Crystal	Symmetry	Theory	Electron-phonon coupling constant λ	Electron mean free path (EMFP) at room temperature [nm]
Cu3Al	Pmm2	DFT (PBEsol)	0.224	19.86